We ran r²SCAN on Li3AgI4 (Pc) and found that its hole mass (harmonic mean over directions) is 1.008 m_e and its energy relative to the I-42m order is 0.062 meV/atom.

When tetragonal Sr4Hf3O10 (I4/mmm) ((110) biaxial strain, ε = +1%) is calculated with r²SCAN, the hole mass (harmonic mean over directions) is 1.388 m_e, the energy relative to the unstrained cell is 2.433 meV/atom and the mean in-plane stress, positive in tension is 2.849 GPa.